Calculated properties

- a free-standing (111) film of 5 cation layers cut from non-polar orthorhombic (Pbcn) HfO2, indexed on a 4.9 × 5.7 × 5.2 Å cell, in-plane lattice relaxed, with areas as cut, bare: r²SCAN+rVV10 (remark: not checked against measurements; the film left that phase as it relaxed, and what it became depends on the search) mean bond length of surface oxygen with 2 cation neighbours 1.98 angstrom, average Bader charge on surface O atoms bonded to 2 cations -1.26 e, mean bond length of surface oxygen with 3 cation neighbours 2.13 angstrom, average Bader charge on surface O atoms bonded to 3 cations -1.33 e, mean bond length of surface oxygen with 4 cation neighbours 2.19 angstrom, average Bader charge on surface O atoms bonded to 4 cations -1.34 e